Simulation summary

TASK on r²SCAN geometries gives I-substituted SnO₂ (P42/mnm, O-site dopant fraction x = 3.12%, N_I = 1.7×10²¹ cm⁻³) (periodic array of neutral dopants, at the undoped r2SCAN lattice, site symmetry m, no spin-orbit coupling) (remark: not checked against measurements; the host is distorted throughout the cell; another form is close in energy, and other methods may prefer it) a valence-band shift ΔEv relative to the undoped crystal, aligned at the host cores of -0.220 eV, a remaining spectral weight at the top of the valence band of 66 %, an I-projected weight of the valence-band edge of 4.5 %, an energy shift of the bottom of the conduction band on doping, with the cores of the host atoms lined up of -0.033 eV, a spectral weight retained by the conduction band edge of 93 % and an I share of the CB edge of 3.0 %.
HSE06 on r²SCAN geometries gives c-Si (Fd-3m) containing 1.5×10²¹ Be atoms per cm³ on lattice sites (3.12 at.%) (periodic array of neutral dopants, at the undoped r2SCAN lattice, no spin-orbit coupling) (remark: not checked against measurements) a valence-band shift ΔEv relative to the undoped crystal, aligned at the host cores of 0.366 eV, a remaining spectral weight at the top of the valence band of 91 %, a Be-projected weight of the valence-band edge of 7.2 %, an energy shift of the bottom of the conduction band on doping, with the cores of the host atoms lined up of 0.164 eV, a spectral weight retained by the conduction band edge of 98 % and a Be share of the CB edge of 1.2 %.
TASK on r²SCAN geometries predicts that AlAs (F-43m) with a substitutional silicon concentration of 1.4×10²¹ cm⁻³ (6.25% of the aluminum sublattice) (periodic array of neutral dopants, at the undoped r2SCAN lattice, no spin-orbit coupling) (remark: not checked against measurements) has a valence-band shift ΔEv relative to the undoped crystal, aligned at the host cores of -0.054 eV, a remaining spectral weight at the top of the valence band of 99 %, a Si-projected weight of the valence-band edge of 0.7 %, an energy shift of the bottom of the conduction band on doping, with the cores of the host atoms lined up of -0.157 eV, a spectral weight retained by the conduction band edge of 98 % and a Si share of the CB edge of 8.2 %.
LAK on r²SCAN geometries predicts that SiC (polytype 3C, space group F-43m, dopant Pb, Si-site dopant occupancy 3.12%, concentration 1.5×10²¹ cm⁻³) (periodic array of neutral dopants, at the undoped r2SCAN lattice, no spin-orbit coupling) (remark: not checked against measurements) has a valence-band shift ΔEv relative to the undoped crystal, aligned at the host cores of 0.077 eV, a remaining spectral weight at the top of the valence band of 83 %, a Pb-projected weight of the valence-band edge of 5.3 %, an energy shift of the bottom of the conduction band on doping, with the cores of the host atoms lined up of 0.054 eV, a spectral weight retained by the conduction band edge of 96 % and a Pb share of the CB edge of 3.1 %.